Computed values

HSE06 on r2SCAN geometries run on amorphous InGaZnO4, H atom (neighbours Zn at 1.70 Å (which has 4 O), Ga at 1.86 Å (5 O); nearest O at 2.43 and 2.57 Å) at interstitial H (charge -1; as H on metal; nearest metals Zn at 1.7 Å, Ga at 1.9 Å, In at 3.0 Å, In at 3.3 Å and Zn at 3.4 Å) (remark: such values missed their lab check, which had only other elements; a learned potential made the glass; usually not the lowest form at this charge) finished: quadrupole coupling C_Q of ²H = 0.039 MHz, field-gradient asymmetry η = 0.86